r2SCAN meta-GGA run on HoMg₂Cu₉ in P6₃/mmc finished: stiffness coefficient c11 = 180 GPa, stiffness coefficient c12 = 83.4 GPa, stiffness coefficient c13 = 77.2 GPa, stiffness coefficient c33 = 193 GPa, stiffness coefficient c44 = 42.5 GPa
r2SCAN meta-GGA run on gadolinium disulfide in P2₁/c finished: stiffness coefficient c46 = 2.1 GPa
r2SCAN meta-GGA run on Bi₆Ti₃TeO₁₈ in P1 finished: stiffness coefficient c24 = 4.6 GPa, stiffness coefficient c25 = 2.4 GPa, stiffness coefficient c26 = 5.8 GPa, stiffness coefficient c34 = -0.7 GPa, stiffness coefficient c35 = 2.0 GPa, stiffness coefficient c36 = 2.0 GPa
r²SCAN+rVV10 run on MgAl₂TeSe₃ in P1 finished: stiffness coefficient c45 = -0.6 GPa, stiffness coefficient c46 = -0.7 GPa, stiffness coefficient c56 = 1.1 GPa
r2SCAN meta-GGA run on NbFeB in P-62m finished: stiffness coefficient c11 = 435 GPa, stiffness coefficient c12 = 108 GPa, stiffness coefficient c13 = 159 GPa, stiffness coefficient c33 = 426 GPa, stiffness coefficient c44 = 204 GPa
r²SCAN+U run on NiFeNbO₄F₂ in Pm finished: stiffness coefficient c11 = 200 GPa, stiffness coefficient c12 = 118 GPa, stiffness coefficient c13 = 137 GPa, stiffness coefficient c22 = 380 GPa, stiffness coefficient c23 = 118 GPa, stiffness coefficient c33 = 194 GPa
r2SCAN meta-GGA run on Ca₃Ga₂P₄ in C2/c finished: stiffness coefficient c11 = 114 GPa, stiffness coefficient c12 = 30.9 GPa, stiffness coefficient c13 = 39.0 GPa, stiffness coefficient c22 = 140 GPa, stiffness coefficient c23 = 34.0 GPa, stiffness coefficient c33 = 92.2 GPa
r²SCAN+rVV10 run on Sr5As2P6 in C2/m finished: stiffness coefficient c44 = 35.5 GPa, stiffness coefficient c55 = 40.6 GPa, stiffness coefficient c66 = 33.6 GPa, stiffness coefficient c15 = -6.6 GPa, stiffness coefficient c25 = 12.6 GPa, stiffness coefficient c35 = 0.7 GPa
r2SCAN meta-GGA run on La₂CoCu in P2₁/m finished: stiffness coefficient c44 = 16.4 GPa, stiffness coefficient c55 = 10.8 GPa, stiffness coefficient c66 = 19.7 GPa, stiffness coefficient c15 = -3.8 GPa, stiffness coefficient c25 = -1.5 GPa, stiffness coefficient c35 = 0.0 GPa
r2SCAN meta-GGA run on Sc4NiRh3 in P4/mmm finished: stiffness coefficient c11 = 224 GPa, stiffness coefficient c12 = 88.1 GPa, stiffness coefficient c13 = 115 GPa, stiffness coefficient c33 = 183 GPa, stiffness coefficient c44 = 56.3 GPa, stiffness coefficient c66 = 54.5 GPa
r2SCAN meta-GGA run on Bi₃In₄S₁₀ in P-1 finished: stiffness coefficient c44 = 23.0 GPa, stiffness coefficient c55 = 28.3 GPa, stiffness coefficient c66 = 18.1 GPa, stiffness coefficient c14 = 1.6 GPa, stiffness coefficient c15 = -0.1 GPa, stiffness coefficient c16 = -0.2 GPa
r²SCAN+rVV10 run on C₂H₁₂O₄S in P2₁/c finished: stiffness coefficient c44 = 6.6 GPa, stiffness coefficient c55 = 5.7 GPa, stiffness coefficient c66 = 7.7 GPa, stiffness coefficient c15 = 0.6 GPa, stiffness coefficient c25 = -2.3 GPa, stiffness coefficient c35 = 1.5 GPa
r²SCAN+rVV10 run on La8AsP3Te4 in R-3m finished: stiffness coefficient c11 = 116 GPa, stiffness coefficient c12 = 34.9 GPa, stiffness coefficient c13 = 52.0 GPa, stiffness coefficient c33 = 102 GPa, stiffness coefficient c44 = 54.9 GPa, stiffness coefficient c14 = -22.7 GPa
r²SCAN+rVV10 run on Rb4CdBr6 in R-3c finished: stiffness coefficient c11 = 27.4 GPa, stiffness coefficient c12 = 11.4 GPa, stiffness coefficient c13 = 10.2 GPa, stiffness coefficient c33 = 34.0 GPa, stiffness coefficient c44 = 10.6 GPa, stiffness coefficient c14 = -0.4 GPa
r2SCAN meta-GGA run on Mo₂Pt₉Zn in P4/mmm finished: stiffness coefficient c11 = 358 GPa, stiffness coefficient c12 = 213 GPa, stiffness coefficient c13 = 208 GPa, stiffness coefficient c33 = 349 GPa, stiffness coefficient c44 = 120 GPa, stiffness coefficient c66 = 121 GPa
r2SCAN meta-GGA run on SrMnOSe in P2₁/m finished: stiffness coefficient c44 = 17.8 GPa, stiffness coefficient c55 = 21.7 GPa, stiffness coefficient c66 = 22.8 GPa, stiffness coefficient c15 = -8.1 GPa, stiffness coefficient c25 = 10.9 GPa, stiffness coefficient c35 = -5.8 GPa